Within PBE, a sheet of Y2C2IBr is found to have an E$_{f}$ of -1.09 eV/atom.

Within LDA, AgNiIn4 in I422 is found to have a density of states within about 0.4 eV of the Fermi energy of 0.448 states/eV per atom.

Within PET-OMAD-S (machine-learned potential), Ga$_{4}$C$_{3}$ in R-3m (remark: without LO-TO splitting) is found to have a maximum zone-center phonon frequency (no LO-TO splitting) of 663 cm-1.

Within r²SCAN, Rb$_{2}$B$_{2}$SeS$_{5}$ in P2$_{1}$ is found to have a volume of 24.5 Å^3/atom.

Within PBE+D3(BJ), an atomically thin sheet of TiS$_{2}$ in P-3m1 (3L) is found to have an energy of cleavage of 0.57 J/m².

When bulk InN (zincblende, F-43m) is measured, the band gap is 0.61 eV (direct). zinc-blende InN(110) surface (14.3 Å thick film) was studied in HSE06, where its calculated VBM–CBM gap equals 0.86 eV.

Within LDA, B3 ZnO(110) surface (8.0 Å thick film) (remark: doubtful: it includes the strain energy of another functional's geometry) is found to have a surface energy γ of 1.18 J/m².

Pt$_{8}$GeSi$_{7}$ in Pm was studied in PET-OMat-S (machine-learned potential), where its E$_{f}$ equals -0.64 eV/atom.

MoSi(001) surface in P2$_{1}$3 (9.7 Å thick film) was studied in PBEsol, where its surface energy γ equals 2.47 J/m².

Sn substituting for In in Zr2InC MAX phase in P63/mmc (1 in 8) was studied in SevenNet-0 (machine-learned potential), where its substitution energy E$_{sub}$ equals -0.34 eV.

AlSc$_{2}$N$_{3}$(001) surface in Immm (9.2 Å thick film) was studied in revPBE, where its electron affinity (EA) equals 1.81 eV.

As measured, VO2 (P21/c) has a work function of 4.81 eV. rutile VO$_{2}$(100) surface (13.6 Å thick film) was studied in PBE, where its work function φ equals 5.62 eV.

A substitutional As impurity at the Si site (site 4 of 5) in CGeSi$_{14}$ in P-42m (sublattice concentration 1/28) was studied in PBE, where its calculated gap between the highest occupied and lowest unoccupied levels equals 0.000 eV.

Hf$_{2}$Ta$_{2}$NbC$_{5}$ in R-3m was studied in PET-OMAD-S (machine-learned potential), where its c$_{44}$ equals 206.4 GPa and its VRH Poisson's ratio equals 0.240.

When LiMgN (antifluorite type) is measured, the density is 2.41 g/cm³. LiMgN in P4$_{2}$/mmc was studied in PBEsol, where its lattice constant a equals 3.488 angstrom, its c lattice constant equals 5.081 angstrom, its volumetric mass density equals 2.432 g/cm^3, its mean nearest-neighbour distance equals 2.157 angstrom and its minimum distance between any two atoms equals 2.157 angstrom.

Within LDA, an atomically thin sheet of ScBiSb$_{2}$Se$_{6}$ (remark: doubtful) is found to have a VBM depth below vacuum of 6.02 eV.

Within PBEsol, a substitutional Bi impurity at the Ge site (site 3 of 5) in Ge$_{5}$Si$_{9}$ in R3m (20% Bi doping) (remark: doubtful) is found to have a cell spin magnetic moment of 0.394 μB and a highest spin magnetic moment among all atomic sites of 0.066 μB.

Within RPBE, the (10-10) surface of TaNb5N6 in P-62m (8.9 Å film) is found to have a density of states within about 0.2 eV of the Fermi energy of 0.564 states/eV per atom.

Within RPBE, WC-type MoP(11-20) surface (6.4 Å thick film) is found to have a work function φ of 4.40 eV.

Within PBE+D3(BJ), HfSeS in Cm is found to have a volumetric mass density of 6.938 g/cm^3, a mean nearest-neighbour distance of 2.578 angstrom, a lattice constant a of 6.339 angstrom, a b-axis length of 10.98 angstrom, a c lattice constant of 5.973 angstrom and a β (conventional cell) of 90.72 °.

The (010) surface of W2Si3Ge in Amm2 (9.1 Å film) was studied in r2SCAN+rVV10, where its work function φ equals 4.44 eV.

Mg3CdHgSSe4 in Pm was studied in PBEsol, where its average electron effective mass equals 0.10 m_e.

Within MACE-MPA-0 (machine-learned potential), NbMoN$_{2}$ in P6$_{3}$/mmc is found to have a lowest ω$_{opt}$(Γ) (< 0 if imaginary) of 88.65 cm-1.

HfSiO$_{4}$ in I4$_{1}$/amd was studied in HSE06@PBE, where its calculated smallest valence-to-conduction band gap at the same k-point equals 7.651 eV.

Within MACE-MPA-0 (machine-learned potential), Tl$_{3}$AsSe$_{3}$(11-20) surface in R3m (4.9 Å thick film) is found to have a surface energy γ of 0.14 J/m².

The (110) surface of L10 NiFe in P4/mmm (10.7 Å film) was studied in PBE, where its work function φ equals 4.59 eV.

A neutral C-on-Ge antisite defect (next to 3 C) in Ge$_{3}$C in R3m (28-atom supercell) was studied in LAK, where its density of states within about 0.4 eV of the Fermi energy equals 0.150 states/eV per atom.

Neutral S on the Te site (S_Te) in Al4TeSeS2 in P3m1, trigonal (72-atom supercell) was studied in LDA, where its calculated largest energy gap near the Fermi level equals 0.741 eV and its calculated gap between the highest occupied and lowest unoccupied levels equals 0.741 eV.

Within PBE+rVV10L, TiMo(100) surface in Cmmm (14.3 Å thick film) is found to have a density of states within about 0.2 eV of the Fermi energy of 1.328 states/eV per atom.

Within PBE, Sr substituting for Ca in CaZn2Sb2 in P-3m1 (1 in 6) is found to have a substitution energy E$_{sub}$ of -0.13 eV.

Within LDA, a substitutional Hg impurity at the Al site in AlVO$_{4}$ in I-4m2 (sublattice concentration 1/5) (remark: doubtful) is found to have a cell spin magnetic moment of 0.145 μB and a highest spin magnetic moment among all atomic sites of 0.014 μB.

Within MACE-MPA-0 (machine-learned potential), KNa$_{4}$Ba in P-6m2 is found to have an E$_{f}$ of 0.00 eV/atom.